Computed values

Compound & Symmetry & Theory & Density of states within about 0.4 eV of the Fermi energy [states/eV per atom] & Maximum zone-centre vibrational frequency of the computational cell [cm⁻¹] \\
\hline
orthorhombic Cu1 Ir1 Mo2 & Fmmm, #69 & DFT-HSE06 & 0.695 & 240.2 \\